First-principles data

[hybrid DFT (HSE06)] Al2Li2SiO6 in C222, no. 21: calculated smallest valence-to-conduction band separation at the same k-point = 6.45 eV, crystallographic density D_x = 2.32 g/cc, decomposition energy ΔE_d (compound minus competing phases) = 25 meV atom⁻¹
[DFT (r2SCAN)] InSbSe in Pbam, no. 55: calculated smallest valence-to-conduction band separation at the same k-point = 1.12 eV